Simulation summary

4H-SiC (space group P6₃mc) in which Sn replaces 6.25% of the C atoms (3.0×10²¹ cm⁻³) (ordered array of neutral impurities on hexagonal (h) sites, 4 nearest-neighbor Si, pure host's r2SCAN lattice, local symmetry 3m, spin-orbit coupling neglected) was studied in TASK on r2SCAN geometries (remark: not checked against measurements; another form is close in energy, and other methods may prefer it; the doped cell is a semimetal), where its shift of the lowest VBM sublevel (doped − undoped) equals -0.343 eV, its spectral weight of the lowest VBM-derived level equals 69 %, its E_v(doped) − E_v(undoped) for the second-lowest sublevel of the split edge equals 2.771 eV and its second-lowest-sublevel spectral weight of the split valence band edge E_v equals 10 %.